First-principles data

[binary-encounter-Bethe (BEB) theory on Hartree-Fock orbitals with an ωB97M-V threshold] gaseous TiF2, name: titanium difluoride (remark: not checked against measurements; Hartree-Fock's electronic state may differ from DFT's): total electron ionization cross section at 70 eV = 4.93 Å², total electron ionization cross section at 100 eV = 5.22 Å², total electron ionization cross section at 200 eV = 4.74 Å², total electron ionization cross section at 500 eV = 3.12 Å², total electron ionization cross section at 1000 eV = 1.99 Å²